[r2SCAN with HSE06 band edges] YAG (Y3Al5O12) [Ia-3d], interstitial N (remark: a lower state may be missing; an unsure finite-size correction; the host's gap may be too narrow): transition level above valence band (+3/+2) = 1.33 eV, transition level below conduction band (+3/+2) = 4.92 eV
[r2SCAN+rVV10] bare tungsten(110), reaction [CHO2]* + HfCp(NMe2)3 → NMe2* + [CHO2]Hf(C5H5)(NMe2)2* (HfCp(NMe2)3 = (cyclopentadienyl)tris(dimethylamido)hafnium) at a full inhibitor layer of HCOOH (bound by HCOOH → CHO2* + ½ H2; 7.4 per nm²), less one molecule per cell,, 1.48 nm² cell (remark: an unconfirmed saddle): Bader charge of the reacting W atom at the transition state = 0.16 e, Bader charge of the reacting O atom at the transition state = -1.30 e, Bader charge of the reacting Hf atom at the transition state = 2.42 e, Bader charge of the reacting N atom at the transition state = -1.13 e
[ωB97M-V//ωB97X-D3(BJ)] the gas-phase ion-pair formation e⁻ + TeCl(NH2) → TeCl⁺ + NH2⁻ + e⁻ (remark: not checked against measurements): thermochemical threshold energy at 0 K = 10.55 eV
[rev-vdW-DF2] atomic Ti adsorbed on N/Ti-terminated TiN(100): net Bader charge on the adsorbate = 0.73 e, work function change on adsorption (one adsorbate per 1.07 nm²) = -0.13 eV, highest harmonic wavenumber of the adsorbate = 306 cm-1
[PBE0-D3(BJ)//ωB97X-D3(BJ)] dissociation of an isolated VCl3I molecule into VCl3 and I⁻ upon capture of a free electron (remark: not checked against measurements): thermochemical threshold energy at 0 K = -1.25 eV
[DFT (PBEsol)] Ni2Al3 [P-3m1], randomly placed Al vacancies, 3.0 per 100 lattice sites, or 5% of the Al sites: root-mean-square displacement of the atoms from their lattice sites = 0.06 Å, largest principal strain against the perfect crystal at equal volume (in any cell, uncertain by up to 2 points) = 0.4 %
[hybrid DFT (HSE06)] C [Fd-3m], Al on C's site, charge -1: distance from Al to C (the 4 nearest C) = 1.76 Å, stretching force constant between Al and C (the 4 nearest C) = 28.9 eV/Å²
[DFT (r2SCAN)] missing oxygen atom in amorphous In-Ga-Zn oxide with In, Ga and Zn in the atomic ratio 2:1:1, 171-atom sample no. 1, Fermi level at the conduction band minimum, against ½O2 (remark: a learned potential made the glass; not checked against measurements; corrected for the glass's own relaxation): formation energy at the most stable site (charge +2) = 1.75 eV
[rev-vdW-DF2] the reaction Rh(acac)(cod)* + O* → Rh(CH3C(O)CHC(CH2)O)(cod)* + OH* on Rh(111), acac: acetylacetonate, cod: 1,5-cyclooctadiene: C-H distance in the transition state (breaking bond) = 1.44 Å, H-O distance in the transition state (forming bond) = 1.18 Å, magnitude of the transition state's imaginary frequency (rigid slab) = 1158 cm-1, net Bader charge on the adsorbate in the transition state = -0.87 e, zero-point correction to the forward barrier = -0.14 eV
[r2SCAN+rVV10] a shorted capacitor of wurtzite Ga0.67Sc0.33N (0001) between Al(111) electrodes, 8 cation planes thick, ordered alloy with zigzag chains of the rarer cation, fcc Al strained to fit the film, single domain, planes counted from the interface that the polarization points away from (remark: not checked against measurements; an electrode reconstructed; an interface reacted): mean cation Bader charge in cation plane 7 = 1.70 e, mean cation Bader charge in cation plane 8 = 1.31 e
[HSE06 ΔSCF] Si3N4 on polar GaN surfaces, N atom (bonded to 2 Si at 1.74 to 1.76 Å and 1 Ga at 1.90 Å; 3.0 Å from the defect's centre; 1.1 Å into the amorphous Si3N4 from the interface at the Ga face (0001) of GaN) at an N vacancy (charge +1; 1.4 Å into the GaN from the interface at the Ga face (0001) of GaN) in a stack (remark: atoms' shifts narrowly missed their lab check; one small model of the interface; includes this model's interface dipole): core-level N 1s binding-energy shift (relative to the mean line inside the GaN without the defect) = 0.29 eV
[B3LYP-D4/C-PCM] second transition state in the aqueous cleavage of the Si-O bond of SiF-O at a corner of the cage Si4O6, whose other corners bear H (a cluster model of SiO2) by HF2⁻, 3 further explicit waters, etchant at 1 mol/L, associative path; at this point: Si-F forms and H transfer: Si-O distance (bond to the leaving group) = 1.774 Å, magnitude of the imaginary frequency = 39 cm-1, Si-F distance (forming bond) = 2.849 Å, angle between the forming bond and the bond to the leaving group = 84 degrees